Calculated properties

When an O atom (bonded to 3 In and 1 Zn; 2.89 Å from the defect) at an O vacancy (charge +2; the missing O was bonded to 2 In and 2 Zn; nearest metals In at 2.4 Å, Zn at 2.4 Å, In at 2.4 Å, Zn at 2.5 Å and Zn at 3.2 Å) in amorphous InGaZnO4 (cooled at 270 K/ps) is calculated with r²SCAN (remark: not checked against measurements; a learned potential made the glass; without the cell's charged background, about 0.2 eV higher per unit of positive charge; with the core hole its sign may differ), the O 1s BE shift (initial state only) vs. mean O BE of the defect-free film is 0.12 eV and the initial-state O 1s core-level shift (CLS) from the same atom's binding energy in the pristine structure is 0.40 eV.